{"formula": "monoclinic zirconia", "sg": "P2₁/c, no. 14", "case": "Cd_Zr center, charge -1, spin 1/2, about C1 symmetry, nucleus: O with 3 Zr at 2.08 to 2.17 Å and 1 O at 2.39 Å, 2.39 Å from the atom with the most spin", "xc": "HSE", "remark": "this charge is never the stable one", "¹⁷O Fermi contact term [MHz]": -33.6, "¹⁷O anisotropic hfi parameter (A∥ − a)/2 [MHz]": -30.9, "¹⁷O CQ [MHz]": -2.57, "η_EFG": 0.40, "Voronoi atomic spin population ρ [electrons]": 0.185, "site-projected net spin of s character (PAW sphere) [electrons]": 0.005}
{"formula": "cubic yttrium oxide", "case": "Si_Y-V_Y associate, charge -1, spin 1/2, on the Y site with 6 O at a mean 2.28 Å and the Y site with 6 O at a mean 2.28 Å, about C1 symmetry, nucleus: O with 2 Y at 2.19 to 2.21 Å, with the most spin", "xc": "DD-PBE0 on HSE06 geometries", "remark": "this charge is never the stable one", "¹⁷O Fermi contact term [MHz]": -38.7, "¹⁷O anisotropic hfi parameter (A∥ − a)/2 [MHz]": -130, "¹⁷O CQ [MHz]": -16.1, "Voronoi atomic spin population ρ [electrons]": 0.906}
{"formula": "monoclinic hafnium oxide", "case": "Ba_Hf center, charge -1, spin 1/2, about C1 symmetry, nucleus: O with 2 Hf at 2.00 to 2.06 Å, 1 O at 2.04 Å and 1 Ba at 2.45 Å, 2.04 Å from the atom with the most spin", "xc": "HSE", "remark": "this charge is never the stable one", "¹⁷O Fermi contact term [MHz]": -65.6, "¹⁷O anisotropic hfi parameter (A∥ − a)/2 [MHz]": -73.2, "¹⁷O CQ [MHz]": -6.46, "η_EFG": 0.36, "Voronoi atomic spin population ρ [electrons]": 0.432, "site-projected net spin of s character (PAW sphere) [electrons]": 0.011}
{"formula": "A-lanthanum oxide", "case": "F_O-Ge_La associate, charge -1, spin 1/2, on the O site with 4 La at a mean 2.39 Å, about C1 symmetry, nucleus: O with 5 La at 2.39 to 2.85 Å, 3.44 Å from the atom with the most spin", "xc": "HSE", "remark": "this charge is never the stable one", "¹⁷O Fermi contact term [MHz]": -9.18, "¹⁷O anisotropic hfi parameter (A∥ − a)/2 [MHz]": -2.23, "¹⁷O CQ [MHz]": 1.54, "η_EFG": 0.22, "Voronoi atomic spin population ρ [electrons]": 0.023, "site-projected net spin of s character (PAW sphere) [electrons]": 0.001}
{"formula": "beta-gallium oxide", "sg": "C2/m, no. 12", "case": "Ca_Ga-V_O associate, charge 0, spin 1/2, on the O site with 3 Ga at a mean 1.91 Å and the Ga site with 6 O at a mean 2.00 Å, about C1 symmetry, nucleus: O with 3 Ga at 1.83 to 1.95 Å, 1.83 Å from the atom with the most spin", "xc": "DD-PBE0 on HSE06 geometries", "remark": "this charge is never the stable one", "¹⁷O Fermi contact term [MHz]": -49.7, "¹⁷O anisotropic hfi parameter (A∥ − a)/2 [MHz]": -10.9, "¹⁷O CQ [MHz]": 6.69, "Voronoi atomic spin population ρ [electrons]": 0.066}
{"formula": "zircon (ZrSiO₄)", "case": "F_O-Y_Zr associate, charge +1, spin 1/2, about C1 symmetry, nucleus: O with 1 Si at 1.66 Å and 2 Zr at 2.23 to 2.28 Å, 2.44 Å from the atom with the most spin", "xc": "PBEsol on HSE06 geometries", "¹⁷O Fermi contact term [MHz]": -20.0, "¹⁷O anisotropic hfi parameter (A∥ − a)/2 [MHz]": -35.2, "Voronoi atomic spin population ρ [electrons]": 0.226}
{"formula": "ordered Hf₀.₅Zr₀.₅O₂", "sg": "Pc, no. 7", "case": "Al_Zr-La_Zr associate, polar orthorhombic phase, Hf and Zr in alternate (001) planes, charge -1, spin 1/2, about C1 symmetry, nucleus: O with 1 O at 2.09 Å, 2 Hf at 2.14 to 2.21 Å and 1 Zr at 2.15 Å, with the most spin", "xc": "HSE", "remark": "this charge is never the stable one", "¹⁷O Fermi contact term [MHz]": -85.1, "¹⁷O anisotropic hfi parameter (A∥ − a)/2 [MHz]": -82.0, "¹⁷O CQ [MHz]": -8.15, "η_EFG": 0.24, "Voronoi atomic spin population ρ [electrons]": 0.509, "site-projected net spin of s character (PAW sphere) [electrons]": 0.014}
{"formula": "rutile GeO2", "sg": "P42/mnm", "case": "Al on Ge's site next to Si on Ge's site, charge 0, spin 1/2, about Cs symmetry, nucleus: O with 1 Si at 1.78 Å and 2 Ge at 1.90 to 1.95 Å, 2.54 Å from the atom with the most spin, mean of 2 alike", "xc": "r2SCAN on HSE06 geometries", "remark": "in a test radical the isotropic part was over 25% off the all-electron value", "¹⁷O Fermi contact term [MHz]": -4.94, "¹⁷O anisotropic hfi parameter (A∥ − a)/2 [MHz]": -7.24}
{"formula": "c-indium oxide", "case": "P_O center, charge +2, spin 1/2, about C1 symmetry, nucleus: O with 4 In at 2.13 to 2.25 Å, 2.95 Å from the atom with the most spin", "xc": "HSE", "remark": "this charge is never the stable one", "¹⁷O Fermi contact term [MHz]": -13.6, "¹⁷O anisotropic hfi parameter (A∥ − a)/2 [MHz]": -7.97, "¹⁷O CQ [MHz]": 1.89, "η_EFG": 0.59, "Voronoi atomic spin population ρ [electrons]": 0.048, "site-projected net spin of s character (PAW sphere) [electrons]": 0.002}
{"formula": "sapphire (alumina)", "case": "La_Al-Y_Al associate, charge +1, spin 1/2, about C1 symmetry, nucleus: O with 4 Al at 1.86 to 1.98 Å, 2.61 Å from the atom with the most spin", "xc": "DD-PBE0 on HSE06 geometries", "¹⁷O Fermi contact term [MHz]": -2.58, "¹⁷O anisotropic hfi parameter (A∥ − a)/2 [MHz]": -3.23, "¹⁷O CQ [MHz]": 2.33, "Voronoi atomic spin population ρ [electrons]": 0.016}
{"formula": "magnesium oxide", "case": "Mn_Mg center, charge +2, spin 3/2, about Oh symmetry, nucleus: O with 1 Mn at 1.93 Å and 5 Mg at 2.13 to 2.34 Å, 1.93 Å from the atom with the most spin, mean of 6 alike", "xc": "HSE", "¹⁷O Fermi contact term [MHz]": -0.52, "¹⁷O anisotropic hfi parameter (A∥ − a)/2 [MHz]": 3.59, "¹⁷O CQ [MHz]": -4.53, "η_EFG": 0.00, "Voronoi atomic spin population ρ [electrons]": -0.003, "p-orbital spin population in the atom's PAW sphere [electrons]": -0.011}
{"formula": "InGaZnO4", "sg": "P2/m", "case": "N on O's site next to N on O's site, Ga and Zn ordered in rows, charge +2, spin 1, on the O site with 2 Ga and 2 Zn at a mean 1.99 Å and the O site with 3 In and 1 Zn at a mean 2.12 Å, about C1 symmetry, nucleus: O with 2 Ga at 1.85 to 2.13 Å and 2 Zn at 2.03 to 2.04 Å, 4.04 Å from the atom with the most spin", "xc": "PBEsol on HSE06 geometries", "remark": "the ground state is unsure", "¹⁷O Fermi contact term [MHz]": -4.53, "¹⁷O anisotropic hfi parameter (A∥ − a)/2 [MHz]": -1.11, "¹⁷O CQ [MHz]": -2.64, "Voronoi atomic spin population ρ [electrons]": 0.018}